DFT results

PBE run on Sn7Si5 (space group P3m1), -3% biaxial strain in (0001), no Poisson relaxation finished: mean nearest-neighbour (NN) spacing = 2.566 Å, shortest center-to-vertex distance in the Si coordination polyhedron = 2.347 Å, maximum first-shell bond length around silicon = 2.603 Å
PBE+D3(BJ) run on Cd2AsI (space group P3m1), under +1.5% shear between [0001] and [1-100] finished: mean nearest-neighbour (NN) spacing = 2.682 Å, shortest center-to-vertex distance in the I coordination polyhedron = 3.024 Å, maximum first-shell bond length around iodine = 3.030 Å
PBEsol run on ordered CuS0.5Se0.5 (space group P3m1), -2.25% biaxial strain in (0001), no Poisson relaxation finished: mean nearest-neighbour (NN) spacing = 2.248 Å, shortest center-to-vertex distance in the S coordination polyhedron = 2.107 Å, maximum first-shell bond length around sulfur = 2.260 Å
PBEsol run on CrW2Ta2Hf (space group C2/m), at the lattice parameters of TiTa2W2Cr finished: mean nearest-neighbour (NN) spacing = 2.670 Å, average Hf-site bond length (6 nearest neighbors) = 2.579 Å
PBEsol run on SnVSe4, 2D slab, +1% in-plane uniaxial strain perpendicular to the shortest lattice vector, other dimensions fixed finished: mean nearest-neighbour (NN) spacing = 2.527 Å, z_max − z_min of the atomic positions = 3.101 Å, shortest center-to-vertex distance in the Se coordination polyhedron = 2.478 Å, maximum first-shell bond length around selenium = 2.732 Å
PBE run on NbTi3B4 (space group Pm), -3.6% biaxial strain in (010), no Poisson relaxation finished: mean nearest-neighbour (NN) spacing = 2.064 Å, shortest center-to-vertex distance in the Nb coordination polyhedron = 2.328 Å, maximum first-shell bond length around niobium = 2.454 Å
r2SCAN run on HfZrPb2O6 (space group R3m), uniaxial ε_[0001] = +1.6%, ε_⊥ = 0 finished: mean nearest-neighbour (NN) spacing = 2.114 Å
PBE run on Ga4In2PAs5 (space group Pm), +2.4% biaxial strain in (001), no Poisson relaxation finished: mean nearest-neighbour (NN) spacing = 2.514 Å, shortest center-to-vertex distance in the As coordination polyhedron = 2.494 Å, maximum first-shell bond length around arsenic = 2.720 Å